compound & symmetry & case & method & theoretical band gap [eV] \\
\hline
orthorhombic Na$_{2}$NiPd$_{2}$Se$_{4}$ & Fmmm & - & PBE0 & 1.51 \\
trigonal Hf$_{3}$O$_{2}$S$_{2}$Zr & P3m1 & - & HISS & 0.00 \\
rhombohedral CdHfN$_{2}$ & R-3m & - & M06 & 3.44 \\
rhombohedral AlGaI$_{6}$Sn & R3 & ε_[1-100] = -0.5%, uniaxial & GLLB-SC & 3.40 \\
orthorhombic BaIn$_{2}$Se$_{2}$Te$_{2}$ & Cccm & - & DD-RSH-CAM & 2.69 \\
trigonal PtRh$_{2}$Ru$_{3}$ & P3m1 & - & LDA+SOC & 0.00 \\
tetragonal CaFe$_{2}$S$_{4}$ & I4/m & - & TASK & 1.74 \\
rhombohedral BaGeRhSr & R3m & - & optB88-vdW & 0.00 \\